Compound	Space group	Theory	ΔV/V relative to rev-vdW-DF2, relaxed cells [%]
copper	Fm-3m, #225	optB88-vdW	1.7